r²SCAN gives KAg2F6 (potassium silver fluoride) (space group Aea2, No. 41) a calculated density of 4.45 g cm⁻³, an E_hull (compound itself excluded from the hull) of 61 meV atom⁻¹ and a cohesive energy per atom of 2.98 eV per atom.
HSE06 predicts that KSrCeBiO6 (space group F-43m) has a computed direct gap Eg^dir of 3.69 eV.
r2SCAN+rVV10 gives ZrPdSb (space group Pnma) a heat of formation of -0.8 eV per atom.
HSE06 gives CsAuO2 (cesium gold oxide) (space group Cmcm, No. 63) a computed direct gap Eg^dir of 3.65 eV.
r²SCAN predicts that Pd2Pb (space group Pnma) has a heat of formation of -0.3 eV per atom.
PBE predicts that the Li-Sc-Ni-Al compound Li2ScNiAl2 (space group Cmcm, No. 63) has a calculated density of 2.69 g cm⁻³, a cohesive energy per atom of 3.48 eV per atom and an electronic density of states at the Fermi level N(EF) of 0.60 per eV per atom.
r²SCAN gives HfFeSb (hafnium iron antimonide) (space group F-43m, No. 216) a magnetic moment of 0.3 μ_B/atom.
r²SCAN gives SrRuO4 (strontium ruthenium oxide) (space group Cmc2_1, No. 36) a heat of formation of -1.8 eV per atom.
r²SCAN gives Gd2ReO5 (gadolinium rhenium oxide) (space group I4/m, No. 87) an incompressibility of 161 GPa.
r²SCAN predicts that RaMo3Sb3 (radium molybdenum antimonide) (space group P6_3/m, No. 176) has a mean atomic volume of 28 Å³/atom.
r2SCAN+U gives Ba3W2Mo2O12 (barium tungsten molybdenum oxide) (space group P-4m2, No. 115) a heat of formation of -2.6 eV per atom.
HSE06 gives CsLuCdS3 (space group Cmcm) a computed energy band gap of 3.8 eV.